Calculated properties

Task: estimate the DFT-r2SCAN result for the (11-20) surface of Ba2PtGa [R3m] (4.5 Å film).
Answer: surface energy 0.46 J/m²

Task: estimate the DFT-r2SCAN result for the (001) orthorhombic CaPdIn2 surface [Cmcm, #63] (slab thickness = 7.7 Å).
Answer: work function 3.91 eV

Task: estimate the DFT-r2SCAN result for the neutral Pt vacancy in cubic SrCaPt [F-43m, #216] (48-atom supercell, referenced to the pure elements).
Answer: formation energy 2.61 eV

Task: estimate the DFT-r2SCAN result for neutral Al on the Nb site in cubic NbMnFeAl [F-43m, #216] (supercell size: 32 atoms).
Answer: density of states within about 0.4 eV of the Fermi level 0.611 states/eV per atom, spin polarisation near the Fermi level -19.99 %, net spin moment of the cell 39.93 μB and largest spin moment on one atom 3.466 μB

Q: What does DFT-HSE06 give for the (101) surface of Ti2NbRu3 [P4/mmm] (8.7 Å film) (remark: doubtful: it includes the strain energy of another functional's geometry)?
A: The surface energy is 2.95 J/m².

Q: What does HSE06+D3 give for a sheet of PtSSe [C2/m] (2 layers)?
A: The mean distance to the nearest neighbour is 2.408 Å, the height between the outermost atoms is 8.066 Å and the mean spacing of the layers is 5.381 Å.

Q: What does SOGGA11 give for neutral Sn on the Te site (site 2 of 2) in monoclinic ordered SnS0.75Se0.75Te0.5 [Pm, #6] (supercell size: 24 atoms)?
A: The density of states within about 0.4 eV of the Fermi level is 0.229 states/eV per atom.

Task: estimate the optPBE-vdW result for a two-dimensional (2D) nanosheet of rhombohedral Zr3TaTe8 [R-3m, #166] (2 ML).
Answer: work function 4.86 eV